DFT results

## Zr3TeO8 (P21/c)
r2SCAN meta-GGA results
density ρ: 5.86 g/cm3
E_compound − E_competing phases: 22 meV atom⁻¹
cohesive energy: 6.56 eV atom⁻¹

## Al1 B4 Mn4 (Immm)
r2SCAN meta-GGA results
density ρ: 5.85 g/cm3
E_compound − E_competing phases: 35 meV atom⁻¹
cohesive energy: 4.98 eV atom⁻¹
Fermi-level density of states: 0.41 per eV per atom

## Ca1 Li1 Mo1 O6 Y1 (Pc)
r2SCAN meta-GGA results
density ρ: 4.75 g/cm3
E_compound − E_competing phases: 44 meV atom⁻¹
cohesive energy: 5.94 eV atom⁻¹

## rock-salt MgS (Fm-3m)
r2SCAN+rVV10 results
density ρ: 2.69 g/cm3
E_compound − E_competing phases: -847 meV atom⁻¹
cohesive energy: 4.14 eV atom⁻¹
experiment: density = 2.68 g/cm³ (pycnometry), cohesive energy = 185 kcal/mol (six-coordinate structure)

## Co4 Ni16 Os1 Pt19 (I4)
r2SCAN meta-GGA results
density ρ: 16.00 g/cm3
E_compound − E_competing phases: 23 meV atom⁻¹
cohesive energy: 5.34 eV atom⁻¹
Fermi-level density of states: 0.85 per eV per atom

## O2 Sn1 Zn2 (P2/m)
r2SCAN+rVV10 results
density ρ: 6.21 g/cm3
E_compound − E_competing phases: 116 meV atom⁻¹
cohesive energy: 3.72 eV atom⁻¹
Fermi-level density of states: 0.11 per eV per atom

## N3 Re1 Ti1 (Cmcm)
r2SCAN meta-GGA results
density ρ: 9.23 g/cm3
cohesive energy: 6.03 eV atom⁻¹
Fermi-level density of states: 0.218 per eV per atom

## Co5Al4Si (P4/mmm)
r2SCAN meta-GGA results
density ρ: 6.44 g/cm3
E_compound − E_competing phases: 15 meV atom⁻¹
cohesive energy: 4.78 eV atom⁻¹
Fermi-level density of states: 0.31 per eV per atom

## Y3PdAg (R3)
r2SCAN meta-GGA results
density ρ: 6.23 g/cm3
cohesive energy: 4.34 eV atom⁻¹
Fermi-level density of states: 1.141 per eV per atom

## Ba3 Ir2 O9 (P-3m1)
r2SCAN meta-GGA results
density ρ: 7.62 g/cm3
E_compound − E_competing phases: 23 meV atom⁻¹
cohesive energy: 5.17 eV atom⁻¹

## Al1 Na1 Ni2 O6 (P2/m)
r2SCAN+U+rVV10 results
density ρ: 3.96 g/cm3
E_compound − E_competing phases: 64 meV atom⁻¹

## Se1 Sr2 Te1 (R-3m)
r2SCAN meta-GGA results
density ρ: 4.64 g/cm3
E_compound − E_competing phases: 17 meV atom⁻¹
cohesive energy: 4.29 eV atom⁻¹